Calculated properties

When the H(i)–Y(Al) center in wurtzite aluminum nitride [#186] (charge 0, spin 1/2, about Cs symmetry, nucleus: Al with 4 N at 1.85 to 1.93 Å and 1 H at 2.00 Å, 2.0 Å from the atom with the most spin, mean of 2 alike) is calculated with HSE06 (remark: this charge is never the stable one), the quadrupole coupling eQVzz/h of ²⁷Al is 4.32 MHz, the field-gradient asymmetry η is 0.21, the net spin on the atom (in its Voronoi cell) is 0.003 electrons, the net s spin on the atom (in its PAW sphere) is -0.001 electrons, the net p spin on the atom (in its PAW sphere) is -0.004 electrons and the net d spin on the atom (in its PAW sphere) is 0.006 electrons.